Computed values

rhombohedral Al$_6$Ge$_5$(10-11) deposited on columbite MgNb$_2$O$_6$(100) by r2SCAN+rVV10 => ideal work of separation (W$_{sep}$) 1.19 J m⁻²